First-principles data

Co₃Sb₄Ta₃ (110) (No. 220), no spin by r2SCAN+rVV10 → surface energy 1.6 J/m²
Cd₂MgTe₄Zn (110) (No. 82) by r2SCAN meta-GGA → surface energy 0.3 J/m²
MnPd7 (Fm-3m), (111) surface by r2SCAN meta-GGA → surface energy 1.5 J/m²
ZnTi3N2 (P63/mmc), (10-11) surface by r2SCAN meta-GGA → surface energy 1.9 J/m²
Eu₂O₁₁Te₄ (001) (No. 15) by r2SCAN meta-GGA (remark: may be polar) → surface energy 0.6 J/m²
BeFe₄SiTiW (102) (No. 109), no spin by r2SCAN meta-GGA (remark: may be polar) → surface energy 3.2 J/m²
Cu₂La₂O₅ (010) (No. 55) by r2SCAN+U → surface energy 0.7 J/m²
BeSb₂Sr₂ (001) (No. 122) by r2SCAN+rVV10 → surface energy 0.7 J/m²
CoGa₅Sm (001) (No. 123), no spin by r2SCAN meta-GGA → surface energy 1.1 J/m²
O₆Pb₄Ti (110) (No. 9) by r2SCAN meta-GGA → surface energy 0.3 J/m²
rhombohedral BN (0001) by r2SCAN meta-GGA → surface energy 0.1 J/m²
HgLaPt₄ (100) (No. 216) by r2SCAN meta-GGA → surface energy 1.4 J/m²
AsLaSe₄Sr₄ (112) (No. 139) by r2SCAN+rVV10 → surface energy 0.7 J/m²
F₅K₂OSb (201) (No. 104) by r2SCAN+rVV10 → surface energy 0.2 J/m²
Mg2Cu3Be (P63/mmc), (10-12) surface by DFT (PBEsol) → surface energy 1.5 J/m²
HfTiN2 (P63/mmc), (10-10) surface by r2SCAN meta-GGA → surface energy 2.2 J/m²
HfTi3Ru4 (Im-3m), (110) surface by r2SCAN meta-GGA → surface energy 2.7 J/m²
C₄GeSi₃ (001) (No. 121) by r2SCAN+rVV10 (remark: may be polar) → surface energy 3.3 J/m²
CsCl-type BeCo (100), no spin by r2SCAN meta-GGA → surface energy 2.9 J/m²
Br₄₈Ni₂Zr₂₅ (0001) (No. 160) by r2SCAN+rVV10 → surface energy 0.1 J/m²
BaCd₂GeHgS₆ (11-1) (No. 9) by r2SCAN meta-GGA → surface energy 0.4 J/m²
Ge₂₅Si₁₄Sn (110) (No. 81) by r2SCAN meta-GGA (remark: may be polar) → surface energy 1.3 J/m²
SiTi₅ (11-26) (No. 155) by r2SCAN meta-GGA → surface energy 2.2 J/m²
Ti3Hg4B4 (P-3m1), (0001) surface by r2SCAN meta-GGA → surface energy 0.4 J/m²
Gd₃OZn (111) (No. 221) by r2SCAN+rVV10 → surface energy 1.2 J/m²
B₅PbZr₃ (0001) (No. 164) by r2SCAN meta-GGA → surface energy 0.2 J/m²
Ti2SnN (P63/mmc), (10-10) surface by r2SCAN meta-GGA → surface energy 1.2 J/m²
Zr2Fe2GeSi (P-6), (10-12) surface by r2SCAN meta-GGA → surface energy 2.1 J/m²
AgCu₂I₄Li (111) (No. 121) by r2SCAN meta-GGA → surface energy 0.2 J/m²
CaInN₂Ni₆ (311) (No. 225), no spin by r2SCAN meta-GGA → surface energy 1.2 J/m²
Ga2O3 (P63/mmc), (11-20) surface by r2SCAN meta-GGA → surface energy 1.4 J/m²
As₈GaO₃₂Sc₇ (201) (No. 12) by r2SCAN meta-GGA → surface energy 0.8 J/m²